Calculated properties

Task: estimate the PBEsol ΔSCF on r²SCAN+rVV10 geometries result for a surface Zr atom (bonded to 6 O, and to Cl of the adsorbate; 1.3 Å below the adsorbate-free surface's top heavy atom) beside intact adsorbed AlMe2Cl on bare monoclinic ZrO2(-111) (coverage 0.75 per nm²) (remark: its lab check passed, but had no case like this; its calibration, in a metal, may not carry over; less sure for a transition metal in a compound).
Answer: Zr 3d5/2 core-level binding energy (CLBE, from the surface's pre-adsorption vacuum level, aligned to one measured peak) 186.48 eV